Computed values

| formula | space group | case | theory | remark | result |
|---|---|---|---|---|---|
| Ba3SrMg4 | P4/mmm | +1.5% strain applied along the [001] axis | DFT (PBEsol) | - | density of states within about 0.2 eV of the Fermi level 0.852 states/eV per atom; uniaxial stress, positive in tension 0.072 GPa |
| CaInSn | P6_3/mmc | at a pressure of 1 GPa | HISS | - | density of states within about 0.2 eV of the Fermi level 0.247 states/eV per atom |
| Pd6NiAg | P4/mmm | -0.5% strain applied along the [001] axis | WC | - | density of states within about 0.2 eV of the Fermi level 1.505 states/eV per atom; spin polarisation near the Fermi level -39.87 %; largest spin moment on one atom 0.788 μB |
| Au5SnSb | P4/mmm | - | DFT (PBEsol) | - | density of states within about 0.2 eV of the Fermi level 0.413 states/eV per atom |
| Ce2N2Cl5 | Cmmm | - | PBEsol+D3(BJ)-ATM | - | density of states within about 0.2 eV of the Fermi level 1.018 states/eV per atom |
| PdCu2F5 | C2/m | on the lattice of PdAg2F5 | vdW-DF-cx | doubtful: the average over energy may be far from the value at the Fermi level itself, and can even change the other way | density of states within about 0.2 eV of the Fermi level 0.465 states/eV per atom |
| LuCoNiAs2 | P4/nmm | cell parameters taken from LaCoNiAs2 | DFT (r2SCAN) | - | density of states within about 0.2 eV of the Fermi level 0.537 states/eV per atom |
| MgNbCo2 | Fm-3m | - | DFT (r2SCAN) | - | density of states within about 0.2 eV of the Fermi level 0.404 states/eV per atom; mean Fermi velocity 3.867 10⁵ m/s; spin polarisation near the Fermi level 79.15 %; shear modulus (Hill average) 87.12 GPa; Young's modulus (Hill average) 220.9 GPa; elastic constant C11 255.2 GPa |
| Ge2Ga2Te5 | P-3m1 | - | rev-vdW-DF2 | - | density of states within about 0.2 eV of the Fermi level 0.374 states/eV per atom |
| Ba2IrO4 | I4/mmm | - | DFT (PBEsol) | - | density of states within about 0.2 eV of the Fermi level 0.523 states/eV per atom |
| CaNbS3 | Pm-3m | - | LDA+SOC | - | density of states within about 0.2 eV of the Fermi level 0.282 states/eV per atom |
| Hf2IrSi2 | P4/mbm | applied [100]–[001] shear of +4.5% | hybrid DFT (HSE06) | - | density of states within about 0.2 eV of the Fermi level 0.269 states/eV per atom |
| LaCo2 | Fd-3m | opposite spins on successive (001) layers | OFR2 | - | density of states within about 0.2 eV of the Fermi level 1.248 states/eV per atom; largest spin moment on one atom 0.009 μB |
| Mn5Au3 | P4/mmm | - | PBEsol+SOC | not the ground state | density of states within about 0.2 eV of the Fermi level 0.729 states/eV per atom; largest spin moment on one atom 3.710 μB; largest orbital moment on one atom, in size 0.032 μB |
| ZrAlNi6 | P4/mmm | cell parameters taken from ZrCoNi6 | HISS | - | density of states within about 0.2 eV of the Fermi level 0.277 states/eV per atom |
| V6RhPd | Pm-3 | - | DFT (PBEsol) | - | density of states within about 0.2 eV of the Fermi level 1.143 states/eV per atom; shear modulus (Hill average) 100.3 GPa; Young's modulus (Hill average) 262.1 GPa; elastic constant C11 405.2 GPa; elastic constant C12 137.1 GPa; elastic constant C44 82.43 GPa |
| SO2 | P4_2/mnm | - | vdW-DF2 | - | density of states within about 0.2 eV of the Fermi level 0.125 states/eV per atom; energy relative to the Aea2 structure 953.5 meV/atom |
| Mn2MoN | R3m | +2% biaxial strain in the (11-20) plane | DFT (PBEsol) | - | density of states within about 0.2 eV of the Fermi level 1.041 states/eV per atom; mean Fermi velocity 2.570 10⁵ m/s; spin polarisation near the Fermi level -13.63 %; largest spin moment on one atom 1.212 μB; energy relative to the unstrained cell 10.96 meV/atom; mean in-plane stress, positive in tension 8.097 GPa |
| WMo5 | P-3m1 | - | TM | - | density of states within about 0.2 eV of the Fermi level 0.601 states/eV per atom |
| 6R-TaS2 | R3m | -4.5% (0001) biaxial strain | r2SCAN+rVV10 | - | density of states within about 0.2 eV of the Fermi level 0.517 states/eV per atom |
| BeAg2SnSe4 | I-42m | +2% biaxial strain in the (001) plane | DFT (PBEsol) | - | density of states within about 0.2 eV of the Fermi level 0.120 states/eV per atom; energy relative to the unstrained cell 3.317 meV/atom; mean in-plane stress, positive in tension 1.074 GPa |
| L12 TiIr3 | Pm-3m | - | DFT (r2SCAN) | - | density of states within about 0.2 eV of the Fermi level 0.657 states/eV per atom; mean Fermi velocity 4.880 10⁵ m/s |
| Ta3Ag | Cmmm | at a pressure of 8 GPa | DFT (PBEsol) | - | density of states within about 0.2 eV of the Fermi level 0.746 states/eV per atom; mean Fermi velocity 4.288 10⁵ m/s |
| LaRhSi2 | Cmcm | +2% [010] uniaxial strain, lateral dimensions fixed | DFT (PBEsol) | - | density of states within about 0.2 eV of the Fermi level 0.547 states/eV per atom; energy relative to the unstrained cell 5.020 meV/atom; uniaxial stress, positive in tension 4.114 GPa |